Simulation summary

Formula & Symmetry & Case & Functional & Remark & Result \\
\hline
InAl3S6 & R3 & - & hybrid DFT (HSE06) & - & magnetization M 0.00 μ_B/atom \\
Rb3Ca2VMo2O12 & C2/c & temperature: 300 & Boltzmann equation in the hybrid HSE06 & - & κ_l,avg (HSE06, T = 300 K) 0.56 W/(m K); κ_L along the lowest-κ direction at 300 K (HSE06, BTE) 0.52 W/(m K); lattice thermal conductivity anisotropy ratio κ_max/κ_min at 300 K (BTE, HSE06) 1.17; HSE06-BTE average phonon linewidth normalized by frequency at 300 K 7.93 %; relative weight of the Wigner coherence term in κ_lat at 300 K (BTE with the HSE06 hybrid functional) 60.90 % \\
O13Ru3Sr7 & Pbam & - & DFT (r2SCAN) & the magnetic order is undecided & maximum atomic magnetic moment μ_max 1.10 Bohr magnetons; net magnetization 0.22 T; absolute spin polarisation at the Fermi level 100 %; min(E_non-FM) − E_FM 0.0 meV per magnetic atom \\
quartz-type GeO2 & - & - & DFT (r2SCAN) & - & lattice thermal conductivity along the most conductive direction at 300 K (BTE, r2SCAN) 10.60 W/(m K) \\
GeSi13Ta3W4(001) & I4mm & - & r²SCAN+rVV10 & - & specific surface energy 2.06 J/m^2 \\
Bi2Tl & P6/mmm & - & DFT (PBEsol) & - & ΔH_f -0.03 eV atom⁻¹ \\
N11SbSi6Sm2(201) & P4bm & - & DFT (r2SCAN) & - & specific surface energy 1.80 J/m^2 \\
GaMgSbSe(100) & Pmn21 & - & r²SCAN+rVV10 & - & specific surface energy 0.65 J/m^2 \\
BaGe3O9Sr2 & P-1 & - & hybrid DFT (HSE06) & - & computed minimum vertical gap between the valence and conduction bands 5.10 eV \\
BrCa2ClTe & R3m & gap: HSE06, wavelength: 190, period: 100, width: 30, height: 150 & r²SCAN with the gap of HSE06, with independent particles & - & index of refraction of the film at 190 nm 2.41; film extinction coefficient at 190 nm 1.05 \\
HgMgP4Si2 & I-4 & - & hybrid DFT (HSE06) & - & computed energy band gap 2.20 eV \\
CNTi2 & R-3m & - & r²SCAN, with independent particles & - & film extinction coefficient at 193 nm 2.21; index of refraction of the film at 193 nm 2.08 \\
O5Te2 & P21/c & - & hybrid DFT (HSE06) & - & phonon thermal conductivity along a at 300 K from the BTE with HSE06 force constants 6.00 W/(m K); κ_lat along the b axis at 300 K from the phonon Boltzmann equation in HSE06 7.77 W/(m K); lattice thermal conductivity along the c axis at 300 K (BTE, HSE06) 1.94 W/(m K); Λ at κ_cum/κ_L = 0.5 (HSE06 phonon BTE, 300 K) 21.0 nm; directionally averaged lattice thermal conductivity κ_L of the isotopically pure crystal at 300 K from the HSE06 phonon BTE 5.30 W/(m K); relative contribution of four-phonon processes to the scattering of heat-carrying modes at 300 K, from the Boltzmann transport equation with HSE06 11.1 % \\
Al4O12Si3 & C2/m & temperature: 300 & Boltzmann equation in r²SCAN & - & isotropic average of the lattice thermal conductivity tensor at 300 K (Boltzmann transport, r2SCAN meta-GGA) 29.59 W/(m K); κ_lat along the lowest-conductivity axis (T = 300 K, r²SCAN) 17.7 W/(m K); ratio of largest to smallest principal lattice thermal conductivity at 300 K from the phonon Boltzmann equation at the r²SCAN level 2.75; average relative linewidth ⟨Γ/ω⟩ at 300 K from the r2SCAN phonon Boltzmann equation 0.74 %; off-diagonal share of the lattice thermal conductivity at 300 K from r2SCAN Boltzmann transport 2.34 % \\
Al2BaPd2 & I4/mmm & - & r²SCAN, for the best-conducting or the mean polarisation & above a zero of ε1 at 5.82 eV that is too damped to count & first plasmon energy E_p (best-conducting or mean polarisation) 10.29 eV \\
Cu3S2Se2Ta & Cmm2 & temperature: 600, bands: hse06, carriers: holes, doping: 19 & phonons at Γ and the response to a field (r²SCAN) & - & total (electronic + ionic) dielectric constant passed to AMSET 6.5; effective polar phonon energy 38 meV \\
BC5Cs & P-6m2 & - & hybrid DFT (HSE06) & - & average volume per atom 14.3 Å³/atom \\
AuGaSe2 & Ibam & - & r²SCAN+rVV10 & - & magnetization M 0.00 μ_B/atom \\
Al3Te5Tl & P213 & - & DFT (r2SCAN) & - & shear modulus G 17 GPa; elastic modulus (E) 43 GPa \\
C2N4Si5 & Cmc21 & - & hybrid DFT (HSE06) & - & computed energy band gap 3.29 eV \\
H3Rh & Cmcm & - & r²SCAN+rVV10 & - & magnetization M 0.00 μ_B/atom \\
As4Bi4O11S & Pc & - & r²SCAN+D4 & - & average volume per atom 16.0 Å³/atom \\
chalcopyrite AlLiTe2 & - & - & r²SCAN+rVV10 & - & computed minimum vertical gap between the valence and conduction bands 2.67 eV \\
Zr5IrSb3 & P63/mcm & (21-30) surface & DFT (r2SCAN) & - & specific surface energy 1.21 J/m^2 \\